1. gas-phase dissociation InMe2(OH)⁺ → InMe(OH) + CH3⁺: ωB97M-V//ωB97X-D3(BJ) (remark: not checked against measurements) reaction energy for dissociation at 0 K 3.74 eV
2. MgH(NH2)⁺ → H⁺ + Mg(NH2) in the gas phase: ωB97M-V//ωB97X-D3(BJ) (remark: not checked against measurements) reaction energy for dissociation at 0 K 7.98 eV
3. gas-phase dissociation GeMe2Br⁻ → GeMe2⁻ + Br: ωB97M-V//ωB97X-D3(BJ) (remark: not checked against measurements) reaction energy for dissociation at 0 K 4.12 eV
4. the gas-phase dissociation W(NtBu)(NMe2)⁻ → W(NMe2) + NtBu⁻: ωB97M-V//ωB97X-D3(BJ) (remark: not checked against measurements; far from the other functionals; a ground state's spin is unsure) reaction energy for dissociation at 0 K 6.04 eV
5. gas-phase dissociation BiMe3⁺ → BiMe2 + CH3⁺: ωB97M-V//ωB97X-D3(BJ) (remark: not checked against measurements) reaction energy for dissociation at 0 K 3.95 eV
6. reaction SnCl3(NCO)⁺(g) → SnCl3⁺(g) + NCO(g): ωB97M-V//ωB97X-D3(BJ) (remark: not checked against measurements) reaction energy for dissociation at 0 K 1.33 eV
7. dissociation of gaseous GaH(NH2)2⁻ into GaH(NH2) and NH2⁻: ωB97M-V//ωB97X-D3(BJ) (remark: not checked against measurements; the ion is at best metastable) reaction energy for dissociation at 0 K 2.84 eV
8. LaH⁺ → H⁺ + La (gas phase): ωB97M-V//ωB97X-D3(BJ) (remark: not checked against measurements; includes a large, rough spin-orbit shift; an atom's spin-orbit lowering may be too small) reaction energy for dissociation at 0 K 10.67 eV